compound	case	theory	remark	initial-state O 1s binding-energy shift (relative to its element's mean in the defect-free film) [eV]	initial-state O 1s binding-energy shift (relative to the same atom without the defect) [eV]
amorphous InGaZnO4 with a low mass density of 5.24 g cm⁻³	O atom (bonded to 1 In, 1 Ga and 1 Zn; 2.63 Å from the defect) at an O vacancy holding two H (charge +2; as one H on metal and a hydroxyl; the missing O was bonded to 2 In and 2 Zn; nearest metals In at 2.0 Å, In at 2.2 Å, Zn at 2.2 Å, Zn at 2.3 Å and Ga at 3.4 Å)	r2SCAN	not checked against measurements; a learned potential made the glass; without the cell's charged background, about 0.2 eV higher per unit of positive charge; with the core hole its sign may differ	-0.08	0.33